Computed values

AlAs (F-43m) with 6.25% of the Al atoms replaced by Si (1.4×10²¹ cm⁻³) (without spin-orbit coupling, periodic arrangement of neutral dopant atoms, undoped bulk r2SCAN cell dimensions) was studied in LAK on r2SCAN geometries (remark: not checked against measurements), where its Fermi level relative to the conduction band minimum of the undoped host at the same electron concentration with a jellium background equals 0.446 eV.
InGaZnO$_4$:H (R3m) at a doping concentration of 4.9×10²⁰ cm⁻³ (1% of O replaced) (Ga–Zn layer-segregated crystal, periodically repeated neutral dopant, site next to 1 Ga and 3 Zn, fixed undoped r2SCAN cell, no spin–orbit coupling) was studied in TASK on r2SCAN geometries (remark: not checked against measurements), where its height of the Fermi level above the conduction band bottom for rigid-band doping of the pure crystal to the same free-electron density equals 0.714 eV and its g(E$_F$) of the undoped host in the rigid-band model at equal electron concentration equals 1.2e+21 per eV per cm³.
the P-4m2 phase of Si$_3$Ge with bismuth substituted for 1.04% of its silicon atoms (3.8×10²⁰ dopants per cm³) (ordered (non-random) alloy, ordered array of neutral dopants, site adjacent to 2 Si and 2 Ge atoms, undoped-host r2SCAN cell, site point group C2v, SOC off) was studied in HSE06 on r2SCAN geometries (remark: not checked against measurements; another form is close in energy, and other methods may prefer it), where its height of the Fermi level above the conduction band bottom for rigid-band doping of the pure crystal to the same free-electron density equals 0.297 eV and its g(E$_F$) of the undoped host in the rigid-band model at equal electron concentration equals 3e+21 per eV per cm³.
Si-doped InN (P63mc, 6.25% of In sites substituted, 2.0×10²¹ cm⁻³) (without spin-orbit coupling, periodic arrangement of neutral dopant atoms, undoped bulk r2SCAN cell dimensions) was studied in r²SCAN (remark: not checked against measurements), where its height of the Fermi level above the conduction band bottom for rigid-band doping of the pure crystal to the same free-electron density equals 2.065 eV and its g(E$_F$) of the undoped host in the rigid-band model at equal electron concentration equals 3e+21 per eV per cm³.
GaN (P63mc) with Hf on 1.39% of the Ga sites (6.1×10²⁰ cm⁻³) (periodic array of neutral dopants, at the undoped r2SCAN lattice, no spin-orbit coupling) was studied in LAK on r2SCAN geometries (remark: not checked against measurements), where its E$_F$ − E$_{CBM}$ equals 0.914 eV.
Within LAK on r2SCAN geometries, β-Ga$_2$O$_3$:P (C2/m, [P] = 6.3×10²⁰ cm⁻³, on 1.67% of Ga sites) (ordered neutral dopants, site CN = 4 (O neighbors), undoped-host lattice (r2SCAN), site sym. m, w/o SOC) (remark: not checked against measurements) is found to have a Fermi level relative to the conduction band minimum of the undoped host at the same electron concentration with a jellium background of 1.194 eV.
Within LAK on r2SCAN geometries, InGaZnO$_4$:Ta (R3m, 11.1% substitution on the Ga site, [Ta] = 1.4×10²¹ cm⁻³) (non-SOC calculation, crystal with distinct Ga and Zn layers, ordered array of charge-neutral dopants, local symmetry C$_s$, undoped lattice constants from r2SCAN) (remark: not checked against measurements; another form is close in energy, and other methods may prefer it) is found to have a Fermi level relative to the conduction band minimum of the undoped host at the same electron concentration with a jellium background of 1.855 eV.
3C-SiC (F-43m) with S on 3.12% of the C sites (1.5×10²¹ cm⁻³) (periodic array of neutral dopants, at the undoped r2SCAN lattice, no spin-orbit coupling) was studied in TASK on r2SCAN geometries (remark: not checked against measurements), where its height of the Fermi level above the conduction band bottom for rigid-band doping of the pure crystal to the same free-electron density equals 1.031 eV and its g(E$_F$) of the undoped host in the rigid-band model at equal electron concentration equals 5.2e+21 per eV per cm³.
Within HSE06 on r2SCAN geometries, InGaZnO4 (R3m) with Lu on 11.1% of the Zn sites (1.4×10²¹ cm⁻³) (crystal with Ga and Zn in separate layers, periodic array of neutral dopants, at the undoped r2SCAN lattice, no spin-orbit coupling) (remark: not checked against measurements) is found to have a height of the Fermi level above the conduction band bottom for rigid-band doping of the pure crystal to the same free-electron density of 1.329 eV and a g(E$_F$) of the undoped host in the rigid-band model at equal electron concentration of 2e+21 per eV per cm³.
Within LAK on r2SCAN geometries, La-doped cubic SrTiO$_3$ (Pm-3m) with 6.25% of the Sr sites substituted (1.0×10²¹ cm⁻³) (without spin-orbit coupling, periodic arrangement of neutral dopant atoms, undoped bulk r2SCAN cell dimensions) (remark: not checked against measurements; forms that distort the whole host were lower) is found to have an E$_F$ − E$_{CBM}$ of 0.147 eV.
Within HSE06 on r2SCAN geometries, Pmc21 MgZnO$_2$ doped with 2.6×10^21 cm^-3 F on O sites (6.25% substitution) (ordered alloy, periodic array of neutral dopants, site beside 2 Mg and 2 Zn, at the undoped r2SCAN lattice, site symmetry m, no spin-orbit coupling) (remark: not checked against measurements; another form is close in energy, and other methods may prefer it) is found to have a height of the Fermi level above the conduction band bottom for rigid-band doping of the pure crystal to the same free-electron density of 1.589 eV and a g(E$_F$) of the undoped host in the rigid-band model at equal electron concentration of 3.3e+21 per eV per cm³.
Within LAK on r2SCAN geometries, Te-substituted BAs (F-43m, 1.56% Te occupancy on the As site, 5.7×10²⁰ cm⁻³) (without spin-orbit coupling, periodic arrangement of neutral dopant atoms, undoped bulk r2SCAN cell dimensions) (remark: not checked against measurements) is found to have a height of the Fermi level above the conduction band bottom for rigid-band doping of the pure crystal to the same free-electron density of 0.193 eV and a g(E$_F$) of the undoped host in the rigid-band model at equal electron concentration of 4.7e+21 per eV per cm³.
Within HSE06 on r2SCAN geometries, Se-doped cubic BN (F-43m) with 6.25% of the N sites substituted (5.3×10²¹ cm⁻³) (without spin-orbit coupling, periodic arrangement of neutral dopant atoms, undoped bulk r2SCAN cell dimensions) (remark: not checked against measurements; the Fermi level is uncertain) is found to have an E$_F$ − E$_{CBM}$ of 1.054 eV.
Within HSE06 on r2SCAN geometries, Y-doped cubic SrTiO$_3$ (Pm-3m) with 12.5% of the Sr sites substituted (2.1×10²¹ cm⁻³) (without spin-orbit coupling, periodic arrangement of neutral dopant atoms, undoped bulk r2SCAN cell dimensions) (remark: not checked against measurements; forms that distort the whole host were lower) is found to have a height of the Fermi level above the conduction band bottom for rigid-band doping of the pure crystal to the same free-electron density of 0.242 eV and a g(E$_F$) of the undoped host in the rigid-band model at equal electron concentration of 1.5e+22 per eV per cm³.
fluorine-doped α-Ga$_2$O$_3$, R-3c, with F substituting for 1.04% of the O atoms (6.5×10²⁰ /cm³) (without spin-orbit coupling, periodic arrangement of neutral dopant atoms, undoped bulk r2SCAN cell dimensions) was studied in LAK on r2SCAN geometries (remark: not checked against measurements), where its height of the Fermi level above the conduction band bottom for rigid-band doping of the pure crystal to the same free-electron density equals 0.864 eV and its g(E$_F$) of the undoped host in the rigid-band model at equal electron concentration equals 1.3e+21 per eV per cm³.
Within TASK on r2SCAN geometries, S-substituted AlP (F-43m, 1.56% S occupancy on the P site, 3.8×10²⁰ cm⁻³) (without spin-orbit coupling, periodic arrangement of neutral dopant atoms, undoped bulk r2SCAN cell dimensions) (remark: not checked against measurements) is found to have an E$_F$ − E$_{CBM}$ of 0.239 eV.
Within r²SCAN, Zn$_2$SnO$_4$ (P$_{4122}$) with Ti/(Ti+Zn) = 3.12% (7.7×10²⁰ cm⁻³) (charge-neutral periodic doping, site bonded to 6 oxygen atoms, cell fixed to the undoped r2SCAN lattice, no spin-orbit interaction) (remark: not checked against measurements) is found to have a height of the Fermi level above the conduction band bottom for rigid-band doping of the pure crystal to the same free-electron density of 0.966 eV and a g(E$_F$) of the undoped host in the rigid-band model at equal electron concentration of 1.5e+21 per eV per cm³.
AlAs (F-43m) with Si on 1.56% of the Al sites (3.4×10²⁰ cm⁻³) (periodic array of neutral dopants, at the undoped r2SCAN lattice, no spin-orbit coupling) was studied in LAK on r2SCAN geometries (remark: not checked against measurements), where its height of the Fermi level above the conduction band bottom for rigid-band doping of the pure crystal to the same free-electron density equals 0.198 eV and its g(E$_F$) of the undoped host in the rigid-band model at equal electron concentration equals 2.8e+21 per eV per cm³.
H-doped cubic SrTiO$_3$ (Pm-3m) with 2.08% of the O sites substituted (1.0×10²¹ cm⁻³) (without spin-orbit coupling, periodic arrangement of neutral dopant atoms, undoped bulk r2SCAN cell dimensions) was studied in r²SCAN (remark: not checked against measurements), where its height of the Fermi level above the conduction band bottom for rigid-band doping of the pure crystal to the same free-electron density equals 0.151 eV and its g(E$_F$) of the undoped host in the rigid-band model at equal electron concentration equals 1.3e+22 per eV per cm³.